| Formula | Space group | System | Method | Remark | Result |
|---|---|---|---|---|---|
| ScFeGa5 | #123 | - | LDA (VWN) | - | density of states within about 0.2 eV of the Fermi energy 0.446 states/eV per atom |
| Hf3SnSe5Te3 | #156 | - | DFT-HSE06 | doubtful: it includes the strain energy of another functional's geometry | formation energy per atom -1.05 eV/atom |
| ZrS | #63 | - | DFT-r2SCAN | - | formation energy per atom -1.78 eV/atom |
| Au2NiIn | #119 | - | BLYP | - | calculated energy gap 0.00 eV |
| Sb2SSeTe | #11 | ε_biax = +3% in the (010) plane, all other strains zero | rVV10 | without LO-TO splitting | highest-frequency Γ mode without LO–TO splitting 246 1/cm |
| AgAlTe2 | #31 | - | DFT-r2SCAN | - | lattice parameter a 4.428 Å; cell parameter along the b axis 8.918 Å; cell parameter along the c axis 6.291 Å; density 5.214 g/cm³; mean NN distance 2.615 Å; average nearest-neighbor distance around Te (CN = 4) 2.725 Å |
| SrGa3 | #166 | - | PET-OMat-S (machine-learned potential) | - | lowest Γ-point phonon frequency excluding acoustic modes (imaginary reported as negative) 56.77 1/cm |
| Cs2Te5 | C2/m | - | PET-OMat-S (machine-learned potential) | - | volume per atom 45.1 Å^3/atom |
| Cu2Ge | #225 | - | DFT-HSE06 | - | formation energy per atom 0.16 eV/atom |
| anti-rutile Ti2N | - | uniaxially strained by +0.75% along [110] | DFT-r2SCAN | - | lowest Γ-point phonon frequency excluding acoustic modes (imaginary reported as negative) 78.16 1/cm |
| GaAlNAs | #115 | fixed GaAlNP cell | PET-OMat-S (machine-learned potential) | - | lowest Γ-point phonon frequency excluding acoustic modes (imaginary reported as negative) 61.63 1/cm |
| Ga5P4Sb | R3m | at 6 GPa | HISS+SOC | - | volume per atom 20.2 Å^3/atom |
| WSTe | #160 | - | DFT (LDA) | - | calculated direct gap Eg,dir 1.503 eV |
| Rb2NiBr5 | #107 | fixed Cs2NiBr5 cell | DFT-HSE06 | - | net spin moment 0.12 μB/atom |
| AuPbAs | #160 | - | DFT-PBEsol | - | lowest Γ-point phonon frequency excluding acoustic modes (imaginary reported as negative) 41.62 1/cm |
| SrPd2As2 | I4/mmm | - | DFT-PBEsol | - | volume per atom 19.4 Å^3/atom |